First-principles data

[r2SCAN] YZrPd2 in P4/mmm, No. 123: energy width ΔE of the hyperbolic window = 0.00 eV, mean imaginary part of the interband dielectric function from 800 to 2500 nm = 22